Computed values

Crystal & Case & Theory & Remark & ε(+1/0) − E$_{VBM}$ (monoclinic HfO$_2$) [eV] \\
\hline
interstitial O near the monoclinic HfO$_2$(001)/amorphous SiO$_2$ interface & 2.2 Å into the monoclinic HfO2 from interface 1, bonded to 2 Hf + 1 O at charge +2, bonded to 2 Hf + 1 Si at charge -2 & TASK & one site in one model; the defect moves or rebonds away from this site; its depth differs with its charge; the same calculation in HSE06 missed its lab check & 1.55 \\